Computed values

DFT-r2SCAN run on Rh2Nb2B3 (C2/m, monoclinic) finished: density = 8.82 g/cm³, energy above competing phases = 103 meV/atom, cohesive energy = 6.63 eV/atom, states at Fermi level = 0.39 per eV per atom